According to PBEsol, Al2As3In [Cmc21, orthorhombic] has a calculated smallest direct gap of 1.140 eV.